Simulation summary

Calculations on CaOF [C2/m] with HSE06 yield a shortest distance from Ca to its first shell of neighbours of 2.343 Å and a longest distance from Ca to its first shell of neighbours of 2.433 Å.